Simulation summary

Calculations on a primary knock-on aluminum atom in cubic AlAs in F4̄3m, No. 216 (4-fold coordinated by As, 144 atoms in the cell, 0 K, knock-on direction ≈3° from [1̄1̄1̄] and 68° from an outward bond vector, As atom 4.2 Å ahead and 2.1 Å off that line) with r2SCAN molecular dynamics (remark: not checked against measurements; from the kinematics of one head-on collision with a free atom) yield a minimum xenon ion kinetic energy to reach the recoil threshold for any stable defect of 15.4 eV and a threshold electron energy for any lasting knock-on damage of 97.5 keV.
With r2SCAN molecular dynamics, we obtain for a primary knock-on oxygen atom in Si₂N₂O (sinoite-type, a > b > c, coordinated by 2 Si, 200-atom cell, T = 0 K, initial velocity along [-0.15 1 0.99], 64° from a bond vector toward a neighbor, aimed to miss the O atom 3.3 Å ahead by 0.7 Å) (remark: this method missed its lab check in oxides; from the kinematics of one head-on collision with a free atom) a minimum xenon ion kinetic energy to reach the recoil threshold for any stable defect of 38.7 eV and a threshold electron energy for any lasting knock-on damage of 99.7 keV.